Calculated properties

* TlCu2BiCl6 [R-3]: SevenNet-0 (machine-learned potential) lowest zone-centre optic mode frequency (negative when imaginary) 20.87 cm⁻¹
* In3N2Sb [P31m, No. 157], uniaxial strain ∥ [0001]: -1%: HSE06 theoretical bandgap 0.0 eV